DFT results

Crystal, Space group, observed, Functional, Remark, Highest phonon wavenumber at q = 0 (without LO–TO splitting) [cm^-1]
rock-salt PbSe, Fm-3m, "zone-centre TO phonon 5.4 meV, or 43.6 cm⁻¹ (far-infrared reflection)", r2SCAN+D4, without LO-TO splitting, 38